First-principles data

the aqueous cleavage of the Si-O bond of Si(OH)2F-OSi(OH)3 (a cluster model of SiO2) by HF (6 further explicit waters, etchant at 1 mol/L, associative path) was studied in ωB97M-V/SMD//B3LYP-D4 (remark: this method missed its lab check), where its electronic energy of the reactant complex relative to the separated reactants equals -78.2 kJ/mol, its electronic energy of the first transition state relative to the separated reactants (Si-F forms) equals -60.7 kJ/mol, its electronic energy of the first intermediate relative to the separated reactants (adduct) equals -88.5 kJ/mol, its electronic energy of the second transition state relative to the separated reactants (H transfer) equals -49.5 kJ/mol, its electronic energy of the second intermediate relative to the separated reactants (adduct) equals -53.8 kJ/mol and its electronic energy of the third transition state relative to the separated reactants (Si-O breaks) equals -53.4 kJ/mol. Interstitial I (I_i) diffusion in aluminum (Al) (space group Fm-3m, No. 225) (in its equilibrium configuration I kicks out a host Al atom and occupies its site) was studied in r2SCAN+rVV10 on rescaled r2SCAN geometries (remark: not checked against measurements; the small cell strains the interstitial, raising its energy; the small cell strains the saddle, raising its energy; a lower path may have been missed; reaching this path from the most stable site may cost more), where its migration barrier for diffusion in three dimensions (without zero-point energy) equals 0.97 eV and its migration barrier for diffusion in three dimensions (with zero-point energy from r2SCAN) equals 0.97 eV. Within HSE06 on r2SCAN geometries, R3m InGaZnO4 with 11.1% of the Zn atoms replaced by Ce (1.4×10²¹ cm⁻³) (periodically doped crystal, Ga and Zn segregated by layer, neutral dopants, cell held at the pristine r2SCAN size and shape, no spin-orbit interaction) (remark: not checked against measurements) is found to have a Fermi level above the conduction band edge (undoped host with as many electrons in jellium) of 1.374 eV. Within rev-vdW-DF2//r2SCAN+rVV10, the reaction O-SiH2(NHtBu)* + iPrOH → O-SiH2(OiPr)* + tBuNH2 (co-reactant's ligand exchange; following O-H* + SiH2(NHtBu)2 → O-SiH2(NHtBu)* + tBuNH2; the grafted Si is bonded to one O of the surface) on α-cristobalite SiO2(101) with a single-silanol density of 4.9 nm⁻² (1.63 nm² supercell) (remark: r2SCAN+rVV10 missed its lab check on barriers; a higher saddle may lie on the way) is found to have an activation barrier (from the adsorbed state) of 0.68 eV and a transition-state energy (relative to the separated reactants) of -0.16 eV. Within rev-vdW-DF2 with HSE06 band edges, the Ag_i defect in cristobalite-like germanium diselenide (space group I-42d, No. 122) (Δμ_i = 0 for all elements, relative to the elemental phases) (remark: a lower state may be missing; not checked against measurements) is found to have a formation energy with Fermi level in mid gap of 0.16 eV and a most stable charge with Fermi level in mid gap of 1 e. Within r2SCAN, a Ga atom (bonded to 4 O; 2.96 Å from the defect) at interstitial H (charge -1; as H on metal; nearest metals In at 1.8 Å, Ga at 2.9 Å, Ga at 3.0 Å, Ga at 3.2 Å and Ga at 3.3 Å) in a-InGaO (In:Ga = 1:1) (remark: not checked against measurements; a learned potential made the glass; usually not the lowest form at this charge; without the cell's charged background, about 0.2 eV higher per unit of positive charge; with the core hole its sign may differ) is found to have an initial-state Ga 1s binding-energy shift (relative to its element's mean in the defect-free film) of 0.07 eV and an initial-state Ga 1s binding-energy shift (relative to the same atom without the defect) of -0.01 eV. The recoil ejection of SiO from the surface of bare β-Si3N4(10-10) after 2 N → 3 O substitution at 0.8 nm⁻² (single trajectory, E_recoil = 14.74 eV, SiO with its bridging ligands kicked collectively along the outward normal, 3 Si–N + 1 O–Si bonds to the surface, Si depth 1.21 Å below the top atom, cell area 1.32 nm², 0 K) was studied in r2SCAN molecular dynamics, where its greatest force pulling the SiO back equals 9.62 eV/Å, its rise of the SiO at the greatest force equals 0.71 Å, its angle of its flight from the normal (as the SiO comes clear) equals 14 degrees, its kinetic energy of its lateral motion (as the SiO comes clear) equals 0.07 eV, its kinetic energy of its rotation and vibration (as the SiO comes clear) equals 0.20 eV and its kinetic energy of the slab (as the SiO comes clear) equals 3.06 eV. Within PBEsol on r2SCAN geometries, the Zn_Al defect in niobium trialuminide (NbAl3) (space group I4/mmm, No. 139) (lowest of the nonequivalent sites, elemental-reference or zero-vacancy-energy bounds for the rich limits, equilibrium with other compounds disregarded) (remark: not checked against measurements) is found to have a solution energy (Nb-rich, Zn from bulk Zn) of -0.22 eV and a solution energy (Al-rich, Zn from bulk Zn) of 0.34 eV. gaseous GeMe(OMe)3 (name: trimethoxy(methyl)germane) was studied in G0W0@ωB97X-D3(BJ)//ωB97X-D3(BJ), where its binding energy of occupied level 1 (counted from the highest, with levels of like energy grouped) equals 10.5 eV, its binding energy of occupied level 2 (counted from the highest, with levels of like energy grouped) equals 10.6 eV, its binding energy of occupied level 3 (counted from the highest, with levels of like energy grouped) equals 11.3 eV, its binding energy of occupied level 4 (counted from the highest, with levels of like energy grouped) equals 12.1 eV, its binding energy of occupied level 5 (counted from the highest, with levels of like energy grouped) equals 12.9 eV and its binding energy of occupied level 6 (counted from the highest, with levels of like energy grouped) equals 14.5 eV. Within r2SCAN+rVV10//rev-vdW-DF2, the elementary step SiH3CH3* → CH3* + SiH3* over the Si termination of TaSi2(10-12) in the presence of preadsorbed iodine (6.5 atoms/nm²) (surface cell area 1.53 nm²) (remark: the same calculation in rev-vdW-DF2 missed its lab check on clean surfaces' barriers; the surface itself rearranges; an adsorbed state may be short-lived; the barrier may be far too high, as the path may not begin at the reactant's lowest pose; the search may have missed a lower arrangement of the layer; only an estimate, as no saddle converged) is found to have an activation barrier from the adsorbed reactant of 1.88 eV. Within PBE0-D3(BJ) on r2SCAN+rVV10 geometries, the reaction Nb-O + CH3OH → Nb-OCH3 + H-O of one molecule with one Nb-O bond in a-Nb2O5 (attack on the Nb of an NbO6 unit at one 2.05 Å bond chosen for a low saddle point, leaving O shared by 2 Nb with a bridging angle of 135°) (remark: the same calculation in r2SCAN+rVV10 missed its lab check on reaction energies; a learned potential made the glass; the search is unsure in glasses with a metal; the attacked bond doesn't fully break) is found to have a reaction energy (from the free gas and the empty glass, negative if favourable) of -0.13 eV. Within r2SCAN+rVV10 + transition-state theory with a kT/h prefactor, a near-interface Ge dangling-bond defect backed by one Ge and two Si at SiO2 on relaxed Si0.25Ge0.75(001) (0.9 Å into the Si0.25Ge0.75 from interface 1, total charge 0, reaction: Ge-H + H′2 → Ge-H′ + HH′) (remark: one path at one site in one model; the products have a lower arrangement; the same calculation in HSE06 missed its lab check) is found to have a log10 of the zero-point-corrected reverse rate per second (at 125 °C) of -14.3 and a log10 of the zero-point-corrected reverse rate per second (at 400 °C) of -2.9. Within BEEF-vdW on rev-vdW-DF2 geometries, an ordered monolayer of the thiol C6H6S (R-SH → RS* + ½ H2, R = phenyl) on clean Mo(110) single-crystal surface (grafting density 4.09 molecules/nm², 2 per simulation cell) (remark: not checked against measurements; a ring has leant over, and binds through its carbons) is found to have a reaction energy per molecule (from the uncoated surface and the gas, negative if favourable) of -2.14 eV. Within transition-state theory on RPBE//r2SCAN+rVV10, the etch step Cl(g) → Cl (on the site's own Si), with the surface's Si-Si and Si-Si (the named bond) parted, and Si-Cl formed (the first reaction of Cl• near the Si-Si back bond of (*Si)2SiCl2; once the site has reacted with 1 Cl2) on Si(111) with every top Si atom bearing a single Cl (1.15 nm² surface cell) (remark: r2SCAN+rVV10 missed its lab check on barriers; an adsorbed atom starts beneath the surface; another bond may react more easily; includes the strain of a crowded layer; semilocal DFT tends to lower or remove radicals' barriers) is found to have a log10 of the rate constant of crossing the barrier in s⁻¹ (from the adsorbed state, 25 °C) of 2.8 and a log10 of the rate constant of crossing the barrier in s⁻¹ (from the adsorbed state, 250 °C) of 6.8. An O atom (bonded to 2 In and 1 Ga; 2.80 Å from the defect) at interstitial H (charge -1; as H on metal; nearest metals In at 1.8 Å, In at 2.0 Å, Ga at 2.7 Å, In at 3.5 Å and In at 3.6 Å) in a-InGaO (In:Ga = 2:1) was studied in r2SCAN (remark: such values missed their lab check; a learned potential made the glass; usually not the lowest form at this charge; includes a lasting rearrangement of the glass), where its quadrupole coupling C_Q of ¹⁷O equals 3.87 MHz and its field-gradient asymmetry η equals 0.79. Within r2SCAN, the S_C–Mg_C complex in cubic diamond (carbon) (lowest formation energy configuration for each q) is found to have a lowest principal value of the elastic dipole (positive if it expands the crystal) (charge 0) of 22.9 eV, a middle principal value of the elastic dipole (positive if it expands the crystal) (charge 0) of 58.0 eV and a highest principal value of the elastic dipole (positive if it expands the crystal) (charge 0) of 58.0 eV.